First-principles data

Q: What does r2SCAN+rVV10 give for tetragonal AtOTb in P4/nmm?
A: The m*_DOS (electrons) is 5.2 m_e, the effective conduction band density of states (300 K) is 3e+20 per cm³, the energy separation to the next conduction band is 0.00 eV, the hole mass is 0.55 m_e, the m*_DOS,h is 3.0 m_e and the valence band effective density of states Nv at 300 K is 1.3e+20 per cm³.

Q: What does r2SCAN+rVV10 give for monoclinic CeK₂S₆Sc₂ in C2/m?
A: The m*_DOS (electrons) is 36 m_e, the effective conduction band density of states (300 K) is 5.3e+21 per cm³, the energy separation to the next conduction band is 0.15 eV, the hole mass is 1.3 m_e, the m*_DOS,h is 2.6 m_e and the valence band effective density of states Nv at 300 K is 1.1e+20 per cm³.

Q: What does r2SCAN+rVV10 give for trigonal Br₆PbPuTl in P3̄1c?
A: The m*_DOS (electrons) is 25 m_e, the effective conduction band density of states (300 K) is 3.2e+21 per cm³, the CB1–CB2 separation within the CBM spin channel is 0.00 eV, the m*_DOS,h is 23 m_e, the valence band effective density of states Nv at 300 K is 2.8e+21 per cm³ and the ΔE to next VB (same spin) is 0.00 eV.

Task: estimate the r2SCAN+U result for SrCo2Fe(PO4)3 in Imma.
Answer: m*_DOS (electrons) 18 m_e, effective conduction band density of states (300 K) 1.9e+21 per cm³, CB1–CB2 separation within the CBM spin channel 0.00 eV, hole mass 4.4 m_e, m*_DOS,h 4.0 m_e and valence band effective density of states Nv at 300 K 2e+20 per cm³

Q: What does r2SCAN+rVV10 give for monoclinic AcCs₃Te₆U₂ in C2/m?
A: The m*_DOS (electrons) is 0.69 m_e, the effective conduction band density of states (300 K) is 1.4e+19 per cm³, the CB1–CB2 separation within the CBM spin channel is 0.24 eV, the energy of the opposite-spin conduction band minimum above the CBM is 0.25 eV, the hole mass is 9.4 m_e and the m*_DOS,h is 9.7 m_e.

Task: estimate the r2SCAN+rVV10 result for orthorhombic As₃Cs₄ in Cmcm.
Answer: m*_DOS (electrons) 4.2 m_e, effective conduction band density of states (300 K) 2.2e+20 per cm³, CB1–CB2 separation within the CBM spin channel 0.00 eV, hole mass 3.8 m_e, m*_DOS,h 5.1 m_e and valence band effective density of states Nv at 300 K 2.9e+20 per cm³

Q: What does r2SCAN+U give for monoclinic Ba₄Co₆F₁₉ in C2?
A: The m*_DOS (electrons) is 30 m_e, the effective conduction band density of states (300 K) is 4.2e+21 per cm³, the CB1–CB2 separation within the CBM spin channel is 0.01 eV, the energy of the opposite-spin conduction band minimum above the CBM is 0.02 eV, the m*_DOS,h is 18 m_e and the valence band effective density of states Nv at 300 K is 2e+21 per cm³.

Task: estimate the r2SCAN+rVV10 result for tetragonal BiMgNa in P4/nmm.
Answer: m*_DOS (electrons) 0.071 m_e, effective conduction band density of states (300 K) 4.8e+17 per cm³, energy separation to the next conduction band 0.38 eV, hole mass 0.37 m_e, m*_DOS,h 2.2 m_e and valence band effective density of states Nv at 300 K 8.3e+19 per cm³

Q: What does DFT (r2SCAN) give for monoclinic AgGa₅Se₈ in C2?
A: The m*_DOS (electrons) is 0.18 m_e, the effective conduction band density of states (300 K) is 1.9e+18 per cm³, the energy separation to the next conduction band is 1.04 eV, the hole mass is 0.93 m_e, the m*_DOS,h is 1.0 m_e and the valence band effective density of states Nv at 300 K is 2.7e+19 per cm³.

Task: estimate the DFT (r2SCAN) result for SmTaO4 in C2/c.
Answer: m*_DOS (electrons) 1.8 m_e, effective conduction band density of states (300 K) 6.2e+19 per cm³, energy separation to the next conduction band 0.17 eV, hole mass 2.2 m_e, m*_DOS,h 2.7 m_e and valence band effective density of states Nv at 300 K 1.1e+20 per cm³

Q: What does r2SCAN+rVV10 give for triclinic C₉H₆Cl₄N₄O₂ in P1̄?
A: The m*_DOS (electrons) is 4.8 m_e, the effective conduction band density of states (300 K) is 2.7e+20 per cm³, the energy separation to the next conduction band is 0.02 eV, the hole mass is 5.8 m_e, the m*_DOS,h is 5.7 m_e and the valence band effective density of states Nv at 300 K is 3.5e+20 per cm³.

Task: estimate the r2SCAN+U result for Al2VO5 in Cmcm.
Answer: m*_DOS (electrons) 1.6 m_e, effective conduction band density of states (300 K) 5.3e+19 per cm³, CB1–CB2 separation within the CBM spin channel 0.05 eV, energy of the opposite-spin conduction band minimum above the CBM 0.86 eV, hole mass 3.7 m_e and m*_DOS,h 3.1 m_e

Task: estimate the DFT (r2SCAN) result for BaVO3(IO3) in P1.
Answer: m*_DOS (electrons) 4.5 m_e, effective conduction band density of states (300 K) 2.4e+20 per cm³, energy separation to the next conduction band 0.61 eV, hole mass 4.3 m_e, m*_DOS,h 9.2 m_e and valence band effective density of states Nv at 300 K 7e+20 per cm³

Task: estimate the r2SCAN+U result for triclinic BaFe₂O₈P₂ in P1.
Answer: m*_DOS (electrons) 12 m_e, effective conduction band density of states (300 K) 1.1e+21 per cm³, CB1–CB2 separation within the CBM spin channel 0.07 eV, hole mass 15 m_e, m*_DOS,h 14 m_e and valence band effective density of states Nv at 300 K 1.3e+21 per cm³

Q: What does DFT (r2SCAN) give for triclinic Cu₅O₁₂P₂ in P1̄?
A: The m*_DOS (electrons) is 5.3 m_e, the effective conduction band density of states (300 K) is 3.1e+20 per cm³, the CB1–CB2 separation within the CBM spin channel is 0.02 eV, the hole mass is 3.3 m_e, the m*_DOS,h is 8.0 m_e and the valence band effective density of states Nv at 300 K is 5.7e+20 per cm³.

Q: What does DFT (r2SCAN) give for triclinic Bi₂O₅Rb₂ in P1?
A: The m*_DOS (electrons) is 2.0 m_e, the effective conduction band density of states (300 K) is 7.3e+19 per cm³, the energy separation to the next conduction band is 1.78 eV, the hole mass is 11 m_e, the m*_DOS,h is 17 m_e and the valence band effective density of states Nv at 300 K is 1.7e+21 per cm³.